Simulation summary

Li$_5$Ti$_3$O$_8$ [F222, orthorhombic], element: Ti by PBEsol+U+V (U and V by linear response) → largest moment of an atom by PBEsol+U+V 0.62 μB